* MgY/AlGaN₂(0001̄) interface: r2SCAN specific interfacial energy -1.24 J/m2
* HfGe on 6H-SiC(0001): r2SCAN specific interfacial energy 1.94 J/m2
* RhTe/β-Ga₂O₃(100) interface: r2SCAN specific interfacial energy 0.73 J/m2
* W/Ge(111) interface: r2SCAN specific interfacial energy 1.73 J/m2
* Ta5Si3 on GaN(0001): r2SCAN specific interfacial energy 1.99 J/m2
* ZrGa₂/β-Ga₂O₃(100) interface: r2SCAN specific interfacial energy -0.22 J/m2
* Pt2Ga3 on ZnO(0001): r2SCAN specific interfacial energy 1.07 J/m2
* V₃Si/AlGaN₂(0001) interface: r2SCAN specific interfacial energy 0.97 J/m2
* Hf/Ga₂AsP(001) interface: r2SCAN specific interfacial energy -0.98 J/m2
* Ti₃Pt₅/ZnTe(001) interface: r2SCAN specific interfacial energy 1.08 J/m2
* Mo3S4 on AlN(000-1): r2SCAN specific interfacial energy 1.88 J/m2
* NiSi₂/AlGaSb₂(001) interface: r2SCAN specific interfacial energy 0.85 J/m2
* Nb₆C₅/diamond(001) interface: r2SCAN specific interfacial energy 4.74 J/m2
* Ta₅Si₃/Si(001) interface, with segregated Zn: r2SCAN specific interfacial energy 1.58 J/m2
* GdSi₂/Si(001) interface, with segregated B: r2SCAN specific interfacial energy 0.80 J/m2
* Ni2Si on Si(001), with segregated Sc: r2SCAN specific interfacial energy 0.60 J/m2